ZnNi3Mg2(21-30) (P63/mmc), spin polarisation off; DFT (r2SCAN); surface energy γ: 1.7 J m⁻²
Ga2Ta(0 0 1) (I41/amd); DFT (r2SCAN); surface energy γ: 1.5 J m⁻²